Formula  System  Functional  Remark  Result
neutral Ar atom interacting with a neutral Au atom in vacuum  lowest-energy electronic solution found, head-on encounter, energy as E_CM  scalar-relativistic MP2  not checked against measurements  closest-approach distance at 1000 eV 0.619 Å
neutral Cl atom interacting with a neutral Br atom in vacuum  lowest-energy electronic solution found, head-on encounter, energy as E_CM  scalar-relativistic CCSD(T)  not checked against measurements  closest-approach distance at 1 eV 1.717 Å; closest-approach distance at 3 eV 1.642 Å; closest-approach distance at 10 eV 1.488 Å; closest-approach distance at 30 eV 1.289 Å; closest-approach distance at 100 eV 1.028 Å; closest-approach distance at 300 eV 0.763 Å